DFT results

formula; symmetry; functional; result
Heusler Cu2HfAl; -; r²SCAN; formation energy -0.36 eV/atom
hexagonal Ba2CuZn; P6_3/mmc; r²SCAN; "resistivity at 300 K of a square wire 8 nm wide in r2SCAN, with any correction for spin-orbit coupling 60.1 μΩ cm; Drude lifetime of the electrons at 300 K in r2SCAN, with any correction for spin-orbit coupling 8.6 fs; phonon-limited resistivity at 77 K by Ziman's formula in r2SCAN, with any correction for spin-orbit coupling 10.53 μΩ cm; plasma energy in r2SCAN 3.48 eV; rise of the phonon-limited resistivity with temperature at 300 K in r2SCAN, with any correction for spin-orbit coupling 0.340 % per K; ratio of the highest to the lowest resistivity by direction in r2SCAN, with any correction for spin-orbit coupling 1.22"